DFT results

At the r²SCAN+U level, AgTiF6 [P21/c] shows a theoretical minimum direct band gap of 0.37 eV.
According to PBE, from the elastic constants, Al3 Gd2 Zn1 [P6₃/mmc] has a polycrystalline longitudinal sound velocity of 4.60 km/s, a polycrystalline shear wave velocity vs of 2.73 km/s and a Debye temperature θD calculated from elastic constants of 329 K.
At the DFT (r2SCAN) level, In1 Pt2 Sc1 Zr1 [P4₂/mnm] shows an E_form of -1.1 eV/atom.
Experimentally, InPO4 (Cmcm) has a density of 4.828 g/cm³ (orthorhombic). At the r²SCAN+U level, CrVO4-type InPO₄ shows a ρ of 4.78 g cm⁻³.
According to DFT (r2SCAN), Al9 Ce1 Co2 [P6/mmm] has an E_form of -0.4 eV/atom.
At the r²SCAN+rVV10 level, Be4 Cl1 Mn1 N4 [I-4] shows an E_form of -0.9 eV/atom.
At the DFT (r2SCAN) level, Ru5 S2 Se10 Zn2 [Pca2₁] shows an atomic volume of 18 A^3/atom.
According to DFT (r2SCAN), ordered Ba₀.₅Ca₁.₅Cu [Pm] has an E_form of 0.0 eV/atom.
At the DFT (r2SCAN) level, Be3 P2 [I-42d] shows an incompressibility of 93 GPa.
At the DFT (PBE) level, B6 Fe2 Pr1 [Immm] (remark: 4f levels left out) shows a theoretical bandgap of 0.0 eV.
At the DFT (r2SCAN) level, As1 Cl5 V4 [C2/m] shows a largest local moment of 2.44 Bohr magnetons, a volume magnetization μ0M of 0.00 T and an energetic preference for ferromagnetism over the lowest-lying alternative ordering of -120 meV per magnetic atom.
Experiment gives N1 O2 Tl1 (cubic, Pm-3m) a formation enthalpy of -142 kJ/mol (298 K). At the DFT (r2SCAN) level, N1 O2 Tl1 [Cmc2₁] shows an E_form of -0.4 eV/atom.
Experimentally, B1 Lu1 O3 (phase not stated) has a density of 6.9 g/cm³. According to DFT (r2SCAN), B1 Lu1 O3 [Cm] has a ρ of 7.51 g cm⁻³, a decomposition energy (negative if stable) of 88 meV per atom and a cohesive energy of 7.05 eV/atom.
According to r²SCAN+U, Al2 Cs1 K1 Mn3 O9 [Cmcm] (remark: the magnetic order is undecided) has a magnetic moment per atom of 0.0 μB per atom.
According to r²SCAN+rVV10, TiCoBi [F-43m] has a theoretical bandgap of 1.0 eV.
According to hybrid DFT (HSE06), Cr2 Li2 O11 Si2 [R3] has a theoretical bandgap of 4.0 eV.
At the DFT (r2SCAN) level, Fe1 Ta1 [Pm-3m] shows an E_form of 0.0 eV/atom.
Experimentally, Ge1 In2 Na2 S6 (monoclinic, Cc) has a density of 3.256 g/cm³ (from X-ray cell). At the r²SCAN+rVV10 level, Ge1 In2 Na2 S6 [I-42d] shows a ρ of 3.14 g cm⁻³, a decomposition energy (negative if stable) of 48 meV per atom and a cohesive energy of 3.61 eV/atom.
According to DFT (r2SCAN), ZnHfN2 [P3m1] has a ρ of 9.37 g cm⁻³, a decomposition energy (negative if stable) of -69 meV per atom and a cohesive energy of 5.53 eV/atom.
At the DFT (r2SCAN) level, Be2BO2(BO3) [Ima2] shows an E_form of -2.8 eV/atom.
According to DFT (r2SCAN), CaMgSi2N4 [Pc] has a magnetic moment per atom of 0.0 μB per atom.
At the DFT (PBE) level, B1 Be1 Ta1 [Pnma] shows a ρ of 10.88 g cm⁻³, a decomposition energy (negative if stable) of 173 meV per atom, a cohesive energy of 6.55 eV/atom and a density of states at the Fermi level of 0.11 per eV per atom.
At the DFT (r2SCAN) level, Ag2 Cs2 F11 [Cm] (remark: the magnetic order is undecided) shows a magnetic moment per atom of 0.1 μB per atom.
At the DFT (PBE) level, Rb4EuSi2Te6 [R3] shows a magnetic moment per atom of 0.5 μB per atom.
According to r²SCAN+U, Cl6 Ni1 Pu1 [R-3] has an incompressibility of 26 GPa.
At the r²SCAN+rVV10 level, Ba5 F10 H2 Se3 [P1] shows a magnetic moment per atom of 0.0 μB per atom.
At the DFT (r2SCAN) level, Sm30O44(O2) [C2/m] shows an atomic volume of 15 A^3/atom.
At the RPBE against the same mixture level, N1 Nb1 Te1 [P4/nmm] (compare: mixture) shows an energy above the competing-phase mixture (RPBE) of 174 meV per atom.
At the DFT (r2SCAN) level, Pd1 Se1 Te1 [P3m1] shows an E_form of -0.3 eV/atom.
As measured, ZrNi3 (P63/mmc) has a density of 8.3 g/cm³. At the DFT (r2SCAN) level, D019 ZrNi₃ (spin-unpolarized) shows a ρ of 8.65 g cm⁻³, a cohesive energy of 5.35 eV/atom and a density of states at the Fermi level of 0.326 per eV per atom.
At the DFT (r2SCAN) level, Ac2 Mg1 O4 [I4/mmm] shows an atomic volume of 15 A^3/atom.
At the DFT (r2SCAN) level, Li2RuSbO6 [R-3] shows a magnetic moment per atom of 0.0 μB per atom.